* AlSiP [R3m]: DFT (r2SCAN) volume 20.5 Å³/atom
* ZrNiCu4 intermetallic [F-43m], in the ZrAuCu4 lattice: DFT (r2SCAN) density of states within about 0.2 eV of the Fermi level 0.446 states/eV per atom
* Si4Ge3Sn [Cm], (001)-plane biaxial strain: -3%: PET-OMAD-S (machine-learned potential) volume 22.4 Å³/atom
* lead tin telluride (PbSnTe2) [R3m], -1.2% strain applied along the [1-100] axis: CHGNet 0.3.0 (machine-learned potential) energy relative to the unstrained cell -0.688 meV/atom, uniaxial stress, positive in tension -0.118 GPa